Y<sub>2</sub>Zn<sub>16</sub>In (R3m) by r2SCAN meta-GGA -> colour CIELAB (L*) 84, colour CIELAB (a*) -1, colour CIELAB (b*) -5, colour CIELAB (C*) 5
CrZn6 (Fm-3m) by r2SCAN meta-GGA -> colour CIELAB (L*) 83, colour CIELAB (a*) 1, colour CIELAB (b*) 0.00, colour CIELAB (C*) 1
CaRhGe2 (Immm) by r2SCAN meta-GGA -> colour CIELAB (L*) 75, colour CIELAB (a*) 0.00, colour CIELAB (b*) 5, colour CIELAB (C*) 5
Sc<sub>3</sub>PdGa<sub>3</sub> (C2/m) by r2SCAN meta-GGA -> colour CIELAB (L*) 76, colour CIELAB (a*) 0.00, colour CIELAB (b*) 8, colour CIELAB (C*) 8
WAl<sub>12</sub> (Im-3) by r2SCAN meta-GGA -> colour CIELAB (L*) 87, colour CIELAB (a*) 1, colour CIELAB (b*) -1, colour CIELAB (C*) 2
Pd<sub>8</sub>Cu<sub>2</sub>Se (Immm) by r2SCAN meta-GGA -> colour CIELAB (L*) 81, colour CIELAB (a*) 0.00, colour CIELAB (b*) 2, colour CIELAB (C*) 2
Mg<sub>4</sub>In<sub>10</sub>Ga (I4/m) by r2SCAN meta-GGA -> colour CIELAB (L*) 92, colour CIELAB (a*) 0.00, colour CIELAB (b*) 3, colour CIELAB (C*) 3
HfZrAgAu (P4mm) by r2SCAN meta-GGA -> colour CIELAB (L*) 79, colour CIELAB (a*) -2, colour CIELAB (b*) -5, colour CIELAB (C*) 5